Simulation summary

Crystal, Space group, Case, Theory, Remark, Result
CoPt3, Pm-3m, "Ti substituting for Co, 1 in 8", DFT (LDA), doubtful: it includes the strain energy of another functional's geometry, substitution energy -3.23 eV
Ba2Ag3ZnAl4, "P-4m2, tetragonal", "neutral silver antisite on the aluminum site (site 1 of 3), 40-atom cell", DFT-PBEsol, -, mean outward shift of the defect site's first shell of neighbours 0.118 Å; largest shift of a host atom 0.120 Å
Ba4AsP, P4/mmm, "(101) surface, 13.2 Å film", DFT (r2SCAN), -, mean distance to the nearest neighbour 3.304 Å; distance between the film's outermost nuclei 11.37 Å; shortest distance between two atoms 3.263 Å
V2CGe(11-20) slab, "R3m, rhombohedral", 5.9 Å film, hybrid DFT (HSE06), -, density of states within about 0.2 eV of the Fermi level 0.391 states/eV per atom